DFT results

Compound	Space group	Functional	S-wave velocity VS of the polycrystalline aggregate [km s⁻¹]	Elastic Debye temperature [K]
triclinic Cs3CaCu4(SO4)8	P1, triclinic	r²SCAN+U, from the elastic constants	2.10	277